First-principles data

NiSi (Pmmn, no. 59), uniaxially strained by +2.4% along [010] | DFT-PBEsol | lowest optical phonon frequency at Γ (imaginary shown as negative) 171.4 cm-1
SnGe3SSe3 (Pmm2, no. 25), uniaxially strained by +1.5% along [001] | DFT-PBEsol | longest Se–X distance (X = first-shell neighbor) 3.120 Å
In7AlP3Sb5 (P3m1, no. 156), (0001) plane strained biaxially by +2.4% | DFT-PBEsol | strain component in the direction normal to (0001) -1.319 %
monoclinic HfO2, pressurized to 2.5 GPa | DFT-PBE | directionally averaged hole effective mass (harmonic mean) 2.422 m_0
Ca2ZrTiO4S2 (I4mm, no. 107) | DFT-r2SCAN (remark: doubtful) | CBM effective mass 0.66 m_0
ordered BeSe0.25S0.75 (P-43m, no. 215) | PET-OMat-S (machine-learned potential) | G_VRH 62.08 GPa | VRH-averaged elastic modulus E 150.8 GPa | elastic constant C11 148.0 GPa | elastic constant C12 57.92 GPa | elastic constant C44 76.94 GPa | isotropic Poisson ratio (VRH) 0.214
LiNi4Au2Cd (Pmmm, no. 47), in the LiPt4Au2Cd lattice | DFT (LDA) | average distance from each atom to its closest neighbor 2.684 Å | mean distance between the nickel site and the 12 closest atoms 2.790 Å
HgZnSe2 (P3m1), -1.2% uniaxial strain along [1-100] | DFT-PBEsol | mean atomic volume 25 Å3/atom